{"compound": "SiH2I2 adsorbed on bare bixbyite Y2O3(111)", "system": "coverage 0.52 per nm², intact", "method": "HSE06-D3//r2SCAN+rVV10", "remark": "not checked against measurements; at best metastable, as a reacted form is lower in r2SCAN+rVV10", "adsorption energy E_ads (negative = exothermic) [eV]": -0.96}